Simulation summary

- beta-Si₃N₄, magnesium-on-silicon substitution paired with a phosphorus-on-silicon substitution (MgSi–PSi), charge 0, spin 1/2, about C1 symmetry, nucleus: Mg with 4 N at 1.92 to 2.00 Å, part of the defect, 2.0 Å from the atom with the most spin: DD-PBE0 on HSE06 geometries integrated spin magnetization in the atom's Voronoi volume -0.001 electrons
- Si, substitutional gallium atom paired with a substitutional tellurium atom (GaSi–TeSi), charge 0, spin 1/2, about C3v symmetry, nucleus: Si with 4 Si at 2.35 to 2.36 Å, 5.77 Å from the atom with the most spin, mean of 3 alike: r2SCAN on HSE06 geometries (remark: the cell is far too small for this state; sensitive to the k-mesh) integrated spin magnetization in the atom's Voronoi volume 0.004 electrons
- rutile SnO₂ (P4₂/mnm), chromium-on-tin substitution (CrSn), charge +1, spin 1/2, about D2h symmetry, nucleus: Sn with 6 O at 2.04 to 2.12 Å, 3.17 Å from the atom with the most spin, mean of 2 alike: PBEsol on HSE06 geometries (remark: the ground state is unsure) integrated spin magnetization in the atom's Voronoi volume 0.014 electrons
- monoclinic HfO2 (P21/c), W on Hf's site next to a vacancy of O, charge +1, spin 1/2, on the O site with 4 Hf at a mean 2.20 Å, about C1 symmetry, nucleus: Hf with 7 O at 2.03 to 2.25 Å, 3.34 Å from the atom with the most spin: PBEsol on HSE06 geometries integrated spin magnetization in the atom's Voronoi volume 0.002 electrons